3-monolayer WSe2 film with AbA–BcB–CaC stacking order, notation starts at the bottom, capitals mark anions, charge added by symmetric dual gating, carriers thermalized at 300 K, structure kept fixed, step is the potential change from the lower vacuum to the upper, each extrapolated to the plane centered between the outermost atoms
functional: rev-vdW-DF2
remark: the same calculation in r2SCAN+rVV10 missed its lab check
potential step at an electron density of 3×10¹³ cm⁻²: -34.9 mV